{"compound": "In3AlAs4", "space_group": "P-43m", "system": "Pd on Al's site, an ordered alloy", "method": "r2SCAN+rVV10", "Bader charge of the Pd atom in charge state +2 [e]": -0.06}
{"compound": "amorphous mixed oxide of indium, gallium and zinc in the atomic proportions 2:1:1", "system": "Zn atom (bonded to 4 O; 3.31 Å from the defect) at interstitial H (charge -1; as H on metal; nearest metals In at 1.8 Å, In at 2.1 Å, In at 2.8 Å, Ga at 3.1 Å and In at 3.2 Å)", "method": "DFT (r2SCAN)", "remark": "not checked against measurements; a learned potential made the glass; usually not the lowest form at this charge; without the cell's charged background, about 0.2 eV higher per unit of positive charge; with the core hole its sign may differ", "initial-state contribution to the Zn 1s binding energy shift from the average over Zn atoms in the defect-free film [eV]": 0.02, "Zn 1s BE shift (initial state only, same atom, defective minus pristine) [eV]": -0.31}
{"compound": "hydroxylated α-Al2O3(0001), with 15.3 bridging OH per nm²", "system": "band of the symmetric Si-C stretch of CH3 bonded to Si (one mode per cell) at the reacting site after the step O-H* + SiMe3Cl → O-SiMe3* + HCl, 1.4 nm² cell", "method": "rev-vdW-DF2", "remark": "such values missed their lab check in r2SCAN+rVV10; the product may have lower forms; less sure, as it couples to atoms that were held", "harmonic vibrational frequency [cm⁻¹]": 625}
{"compound": "tungsten substituting for gallium together with added hydrogen near the amorphous HfO2/amorphous InGaZnO4 interface", "system": "at a depth of 2.8 Å in amorphous InGaZnO4 from interface 1", "method": "HISS", "remark": "one site in one model; includes a wider rearrangement of the stack; an unsure charge correction; its depth differs with its charge; not checked against measurements", "binding energy of H relative to a free H atom (positive if bound), Fermi level at the VBM of amorphous InGaZnO4 [eV]": 5.94, "binding energy of H relative to a free H atom (positive if bound), Fermi level at midgap of amorphous InGaZnO4 [eV]": 4.16, "detachment energy of hydrogen as a free atom when the Fermi level lies at the conduction band edge of amorphous InGaZnO4 [eV]": 2.39}
{"compound": "gaseous ZrCl(NMe2)", "system": "name: chloro(dimethylamido)zirconium", "method": "G0W0@ωB97X-D3(BJ)//ωB97X-D3(BJ)", "remark": "not checked against measurements; a ground state's spin is unsure", "EB of occupied level 13 (numbered from the HOMO, degenerate levels grouped) [eV]": 23.3, "EB of occupied level 14 (numbered from the HOMO, degenerate levels grouped) [eV]": 23.5, "EB of occupied level 15 (numbered from the HOMO, degenerate levels grouped) [eV]": 27.5, "EB of occupied level 16 (numbered from the HOMO, degenerate levels grouped) [eV]": 35.9, "EB of occupied level 17 (numbered from the HOMO, degenerate levels grouped) [eV]": 36.8}
{"compound": "wurtzite gallium mononitride", "space_group": "#186", "system": "complex formed by tin at the gallium position and calcium at the gallium position (SnGa–CaGa), charge +1, spin 1/2, about C1 symmetry, nucleus: Ga with 4 N at 1.92 to 1.95 Å, 1.95 Å from the atom with the most spin", "method": "DD-PBE0 on HSE06 geometries", "remark": "the isotropic part lacks core polarization", "⁶⁹Ga isotropic hyperfine coupling [MHz]": -92.7, "⁶⁹Ga anisotropic hyperfine parameter b (A∥ = a + 2b) [MHz]": 1.68}
{"compound": "α-quartz SiO2", "space_group": "P3221", "system": "Ag on Si's site, net spin 1 μB at charge 0 and 0 μB at charge -1", "method": "HISS", "remark": "a lower electronic state was found; such values missed their lab check", "vertical optical emission energy, conduction band to defect, charge 0 before capture [eV]": 4.12, "optical ionization energy (vertical) for electron detrapping from charge -1 [eV]": 7.58, "vertical photoluminescence energy for hole capture at charge -1 [eV]": 1.39, "vertical absorption energy for exciting a valence band electron to the defect at charge 0 [eV]": 4.85}
{"compound": "3C-carborundum", "space_group": "#216", "system": "complex formed by a carbon antisite on the silicon site and a carbon antisite on the silicon site (CSi–CSi), 3C polytype, charge +2, Cs symmetry, local vibrational mode: the 3rd highest of 6", "method": "DFT (r2SCAN)", "remark": "the structure may be metastable in r2SCAN; may lie within the host's longitudinal optical band", "share of the mode's kinetic energy on the defect's C with the longer distance to its nearest C": 0.53, "highest proportion of the mode's vibrational kinetic energy localised on any one of the 3 C neighbours 1.53 Å from the C of the defect": 0.13, "fraction of the mode's kinetic energy on one C atom 1.53 Å from the defect C (2nd largest among 3 such atoms)": 0.13, "fraction of the mode's kinetic energy on one C atom 1.53 Å from the defect C (3rd largest among 3 such atoms)": 0.07, "angle of the motion from a ⟨110⟩ direction for the defect's C with the longer distance to its nearest C [°]": 0}